Calculated properties

Crystal; Case; Functional; Remark; Change in the ferromagnetic slab's spin moment on coating [μB per molecule]
bare Ni(111); ordered monolayer of the phosphonic acid C18H39O3P (R-PO(OH)2 → RPO3* + H2, R = octadecyl), 3.85 molecules per nm², 1 per cell; rev-vdW-DF2; "not checked against measurements; uncertain by about 0.2 μB"; 0.6